Relaxed structures from a DFT study of the reaction Ru(cymene)(chd)* → Ru(cyclo[C(CH(CH2)(CH3))CHCHC(CH3)CHCH])(chd)* + H* on Ru(10-15) precovered with 5.9 O per nm²

They can include metastable forms and reference structures, such as a clean host or a free molecule. Learned potentials proposed many of the starting structures, and made any amorphous part.

A slab (O10Ru100), relaxed in rev-vdW-DF2 with the first 50 atoms held:
110
Lattice="14.2115 0 0 -6.4626 11.9131 0 0 0 25" pbc="T T F"
Ru 7.378 0.919 6
Ru 6.086 3.301 6
Ru 4.793 5.684 6
Ru 3.501 8.067 6
Ru 2.208 10.449 6
Ru 0.273 0.148 6.134
Ru -1.02 2.53 6.134
Ru -2.312 4.913 6.134
Ru -3.605 7.296 6.134
Ru -4.897 9.678 6.134
Ru 4.793 1.058 6.803
Ru 3.501 3.441 6.803
Ru 2.208 5.824 6.803
Ru 0.916 8.206 6.803
Ru -0.377 10.589 6.803
Ru 11.899 0.287 6.937
Ru 10.607 2.67 6.937
Ru 9.314 5.053 6.937
Ru 8.022 7.435 6.937
Ru 6.729 9.818 6.937
Ru 2.208 1.198 7.607
Ru 0.916 3.581 7.607
Ru -0.377 5.963 7.607
Ru -1.669 8.346 7.607
Ru -2.962 10.729 7.607
Ru 9.314 0.427 7.741
Ru 8.022 2.81 7.741
Ru 6.729 5.192 7.741
Ru 5.437 7.575 7.741
Ru 4.144 9.957 7.741
Ru -0.377 1.338 8.411
Ru -1.669 3.72 8.411
Ru -2.962 6.103 8.411
Ru -4.254 8.485 8.411
Ru -5.547 10.868 8.411
Ru 6.729 0.567 8.544
Ru 5.437 2.949 8.544
Ru 4.144 5.332 8.544
Ru 2.852 7.714 8.544
Ru 1.559 10.097 8.544
Ru 11.25 1.477 9.214
Ru 9.957 3.86 9.214
Ru 8.665 6.242 9.214
Ru 7.372 8.625 9.214
Ru 6.08 11.008 9.214
Ru 4.144 0.706 9.348
Ru 2.852 3.089 9.348
Ru 1.559 5.471 9.348
Ru 0.267 7.854 9.348
Ru -1.026 10.237 9.348
Ru 8.678 1.621 10.019
Ru 7.375 3.997 10.004
Ru 6.063 6.377 10.005
Ru 4.819 8.759 10.026
Ru 3.506 11.143 10.012
Ru 1.565 0.853 10.105
Ru 0.287 3.252 10.12
Ru -2.323 7.988 10.118
Ru -3.602 10.387 10.129
Ru -1.023 5.623 10.161
Ru 6.07 1.76 10.788
Ru 4.763 4.135 10.793
Ru 3.496 6.538 10.8
Ru 2.202 8.882 10.807
Ru 0.895 11.27 10.802
Ru 13.159 0.969 10.935
Ru 11.857 3.343 10.918
Ru 10.569 5.748 10.939
Ru 9.302 8.123 10.925
Ru 8.02 10.527 10.936
Ru 3.472 1.862 11.606
Ru -0.354 9.072 11.636
Ru -1.679 11.458 11.629
Ru 2.164 4.277 11.735
Ru 7.967 5.871 11.684
Ru 0.869 6.637 11.661
Ru 5.455 10.633 11.718
Ru 10.605 1.058 11.829
Ru 9.29 3.522 11.834
Ru 6.708 8.229 11.768
Ru 0.892 1.967 12.303
Ru -4.282 11.579 12.32
Ru -0.408 4.406 12.364
Ru -1.701 6.813 12.434
Ru -3.083 9.261 12.395
Ru 6.767 3.601 12.468
Ru 5.393 5.98 12.471
Ru 4.13 8.435 12.474
Ru 2.849 10.85 12.469
Ru 8.086 1.291 12.61
Ru 12.589 2.153 13.126
Ru 8.688 9.371 13.084
Ru 7.419 11.758 13.086
Ru 11.25 4.567 13.151
Ru 9.782 6.959 13.227
Ru 4.173 3.783 13.308
Ru 2.89 6.237 13.254
Ru 1.696 8.525 13.303
O -1.448 8.618 13.258
Ru 5.435 1.414 13.361
Ru 0.286 11.034 13.373
O 9.723 0.551 13.6
O 8.335 3.078 13.586
O 7.948 7.613 13.609
O 2.302 4.436 13.805
O -1.294 3.852 14.076
O -2.805 6.333 14.076
O 4.469 2.519 14.643
O 0.913 9.567 14.575
O 5.808 0.078 14.699
